rev-vdW-DF2 predicts that the reaction Ta((CH3)3CNH2)N* → TaN* + (CH3)3CNH2* on N-terminated ε-TaN(10-11) (remark: this method missed its lab check) has an activation energy (Ea) relative to the adsorbed reactant state of 1.66 eV. ωB97M-V//ωB97X-D3(BJ) gives the gas-phase dissociative ionization e⁻ + AlMe2(tBu) → AlMe(tBu) + CH3⁺ + 2 e⁻ (remark: not checked against measurements) a thermodynamic threshold energy at 0 K of 13.34 eV. RPBE predicts that substitutional Si on the Mo sublattice paired with a single Mo vacancy in Mo5Si3 (I4/mcm) (remark: not checked against measurements) has a binding energy Eb (energy released on pairing) for Mo vacancy and Si on Mo's site of -0.22 eV. r2SCAN+rVV10//rev-vdW-DF2 predicts that Pt3Si (C2/m) has a ΔfH at T = 298 K within the harmonic approximation of -0.527 eV per atom.